Simulation summary

AgCuSi$_4$As$_6$ (space group No. 8) | SevenNet-0 (machine-learned potential) | K$_0$ 61 GPa
InGa$_2$P$_3$ (space group No. 156) | DFT (PBEsol) | m$_h$* (harmonic average over directions) 0.239 m₀
Mo$_2$Ti$_2$WC$_5$ (space group No. 160), -1.2% biaxial strain in the (0001) plane | MS0 | density of electronic states g(E) within roughly 0.2 eV on either side of the Fermi level 0.428 states/eV per atom
NbGeC$_2$ (space group No. 156), +2% biaxial strain in the (0001) plane, other dimensions held | revTPSS | density of electronic states g(E) within roughly 0.4 eV on either side of the Fermi level 0.323 states/eV per atom
Al3Te2Se2 (space group C2/m) | DFT (r2SCAN) | volumetric mass density 4.950 g cm⁻³ | mean nearest-neighbor separation 2.610 Å | a-axis lattice constant 12.75 Å | unit-cell edge length b 3.855 Å | length of lattice vector c 6.822 Å | interaxial angle β in the conventional cell 98.58 °
Ba2BiTaO6 (space group C2/m), +1.5% uniaxial strain along [001], other dimensions held | GW (G0W0@HSE06) | strong-absorption onset (α = 10 μm⁻¹) 4.474 eV | R(589 nm) 14.41 % | RI at 589 nm 2.224 | extinction coefficient κ (λ = 589 nm) 0.000 | RI at 193 nm 2.767 | extinction coefficient κ (λ = 193 nm) 1.362
CuNi$_3$Co$_4$ (space group No. 10), +1% uniaxial strain along [010] | DFT (PBEsol) | net spin moment 1.05 μB/atom
Al$_2$InB$_2$Sb$_4$P (space group No. 44) | DFT (PBEsol) (remark: doubtful) | average electron effective mass 0.31 m₀
Al$_2$Cu$_2$IrMo (space group No. 42) | DFT (r2SCAN) | volumetric mass density 9.402 g cm⁻³ | mean nearest-neighbor separation 2.412 Å | a-axis lattice constant 4.702 Å | unit-cell edge length b 9.106 Å | length of lattice vector c 7.742 Å | avg. NN distance at the Mo site (13 neighbors) 2.801 Å
brookite titanium(IV) oxide (space group No. 61) | DFT (r2SCAN) | m$_h$* (harmonic average over directions) 1.502 m₀ [observed: TiO2 (anatase, I41/amd): hole mass 0.8 m_e]
SnPtLaSi (space group No. 63) | hybrid DFT (HSE06) | V/N 22.3 Å3/atom
L12 GaFe$_3$, +0.75% uniaxial strain along [111] | optPBE-vdW | net spin moment 1.74 μB/atom
Sn$_2$Cd$_3$SSe$_4$ (space group No. 160), on the lattice of Cd3Zn2SSe4 | DFT (r2SCAN) | mean nearest-neighbor separation 2.549 Å | avg. NN distance at the Sn site (4 neighbors) 2.735 Å
hematite (iron sesquioxide) | r2SCAN+rVV10 | net spin moment 2.00 μB/atom [observed: saturation moment per atom 0.002 μB (α (hematite), in a saturating field, along perpendicular to [111], weak ferromagnetic moment of canted antiferromagnet)]
RuYCa$_2$O$_6$ (space group No. 12), on the lattice of Ca2ScRuO6 | DFT (PBEsol) | density of electronic states g(E) within roughly 0.2 eV on either side of the Fermi level 0.143 states/eV per atom | near-E$_F$ spin polarization 47.83 % | highest spin moment of any atom 1.918 μ_B
W$_4$MoNbCN$_5$ (space group No. 6) | hybrid DFT (HSE06) | V/N 10.2 Å3/atom